[PET-OMat-S+D3(BJ) (machine-learned potential)] W2MoS6 [Cm, monoclinic], (001) plane strained biaxially by +2.4%: ΔE vs. the undeformed cell = 8.158 meV atom⁻¹, average in-plane stress (tensile positive) = 2.913 GPa
[TM] LiLa2AuO2Se2 [P-4m2, tetragonal], (001) plane strained biaxially by +2.4%: ΔE vs. the undeformed cell = 8.147 meV atom⁻¹, average in-plane stress (tensile positive) = 2.854 GPa
[r2SCAN] L12 Au3Cu, shear strain of +1.2% between the [110] and [001] directions: ΔE vs. the undeformed cell = 0.174 meV atom⁻¹, τ = 0.341 GPa
[CHGNet 0.3.0 (machine-learned potential)] Ba2GaNbO6 [Fm-3m, cubic], (111) plane strained biaxially by +3%: ΔE vs. the undeformed cell = 19.03 meV atom⁻¹, average in-plane stress (tensile positive) = 7.176 GPa